Compound & Symmetry & Case & Theory & Remark & O 1s E$_B$(defective) − E$_B$(pristine) in the initial-state picture for an atom 3.0 Å from the defect centre [eV] & Initial-state O 1s core-level binding-energy shift relative to the perfect crystal (single atom 3.1 Å from the defect center, lower value of the 2 inequivalent sites at that distance) [eV] & O 1s BE(defective) − BE(pristine), initial state only, 2-atom mean for the higher-valued of 2 kinds of site at 3.1 Å from the defect centre [eV] & Initial-state O 1s core-level shift (CLS) in binding energy vs. pristine bulk, mean over 2 atoms 3.2 Å from the defect centre [eV] & Initial-state O 1s core-level shift (CLS) in binding energy vs. pristine bulk, mean over 5 atoms 3.4 Å from the defect centre [eV] & O 1s E$_B$(defective) − E$_B$(pristine) in the initial-state picture for an atom 4.2 Å from the defect centre [eV] \\
\hline
IGZO (InGaZnO$_4$) & P2/m & P$_{\mathrm{O}}$, row-type Ga/Zn order, net charge -1, at the O position 1.98 Å from 1 Zn and between 2.15 and 2.17 Å from 3 In & r2SCAN & such values missed their lab check & -0.45 & -0.61 & -0.34 & -0.53 & -0.44 & 0.00 \\